Computed values

Formula, Symmetry, Case, Method, Remark, Axial ⁹¹Zr hyperfine coupling b (A∥ = a + 2b) [MHz]
monoclinic zirconium(IV) oxide, #14, "Ni incorporated on the Zr sublattice, charge +1, spin 1/2, about C1 symmetry, nucleus: Zr with 7 O at 2.04 to 2.26 Å, 4.23 Å from the atom with the most spin", PBEsol on HSE06 geometries, "hardly checked against measurements for such a metal; a lower, rearranged state exists; the isotropic part lacks core polarization", -0.28
hafnium zirconate, #7, "Sr incorporated on the Hf sublattice neighboring F incorporated on the O sublattice, polar orthorhombic phase, Hf and Zr in alternate (001) planes, charge 0, spin 1/2, on the O site with 2 Hf and 1 Zr at a mean 2.11 Å, about C1 symmetry, nucleus: Zr with 7 O at 2.06 to 2.21 Å, 3.18 Å from the atom with the most spin", DD-PBE0 on HSE06 geometries, this charge is never the stable one; the defect's images may have set the spin's place; the isotropic part lacks core polarization, 0.35